Calculated properties

| formula | system | theory | defect bond length d_C-O (shortest) [Å] |
|---|---|---|---|
| α-quartz O2Si | substitutional Al impurity at the Si site neighboring a substitutional C impurity at the Si site, charge 0, C1 symmetry | HSE06 at r2SCAN's lattice | 1.236 |